Computed values

Task: estimate the r2SCAN on r2SCAN+rVV10 geometries result for a surface Cu atom (bonded to 2 H and 9 Cu; 0.1 Å above the adsorbate-free surface's top heavy atom) beside reacted GeH2 (split into Ge (on Cu) and 2 × H (on Cu)) on uncovered (111) face of copper (coverage 1.14 per nm²) (remark: other products may be lower).
Answer: Bader charge of Cu (ground state) 0.17 e and Bader charge of Cu (with the core hole, counting its charge) 0.68 e